Simulation summary

At the DFT-PBEsol level, cubic Li-Ca-Mg compound LiCa₂Mg (Fm3̄m, cubic) ((001) biaxial strain, ε = -1%) shows a density of states within about 0.2 eV of the Fermi energy of 1.092 states/eV per atom and an average Fermi velocity of 4.321 10⁵ m/s.